mBEEF predicts that a substitutional I impurity at the Te site (I$_{\mathrm{Te}}$) in Cr$_{5}$Te$_{4}$Se$_{4}$ in C2/m, monoclinic (1 in 8) has a density of states within about 0.4 eV of the Fermi level of 0.228 states/eV per atom, a spin polarisation near the Fermi level of 66.12 %, a net spin moment of the cell of 29.27 μB and a largest spin moment on one atom of 3.272 μB.